DFT results

* VHO in P4/mmm, no. 123: r2SCAN linear response magnon bandwidth by linear response 1204 meV, Curie-Weiss temperature by linear response 86 K, magnon speed by linear response 205.9 km/s
* La2CoIrO6 in P21/c: r2SCAN+U spin polarisation of a current along its best direction 0.0 %, largest altermagnetic splitting 0.00 eV, mean altermagnetic splitting 0.000 eV, lead of the best altermagnetic order over the best other -10.5 meV per magnetic atom
* Mn5O9 in P2/m, double counting: following, kelvin: 600: PBEsol+DMFT at 600 K magnetic ions' share of the states at the poorer edge of that gap 28 %
* YRu4Sn6 in I-42m, no. 121: DFT-r2SCAN density 8.66 g/cm³, energy above competing phases -48 meV/atom, cohesive energy 4.77 eV/atom, states at Fermi level 0.63 per eV per atom
* MgZnGeSe4 in I-4, no. 82: r2SCAN with spin-orbit coupling split-off energy of the valence edge in r2SCAN 0.378 eV, spin splitting at the valence edge in r2SCAN 23 meV, Rashba coefficient of the valence edge in r2SCAN 0.28 eV Å, share of the valence edge's spins on one axis in r2SCAN 50 %, overall share of the valence edge's spins on one axis in r2SCAN 50 %
* Cs2BaCl4 in Pnma, no. 62: r2SCAN+rVV10 magnetic moment 0.0 μB per atom
* Be11SiB2C4 in P3m1: r2SCAN+rVV10 volume 7 Å³ per atom
* SrBiO2Cl in P2_1/m, no. 11: r2SCAN+rVV10 volume 21 Å³ per atom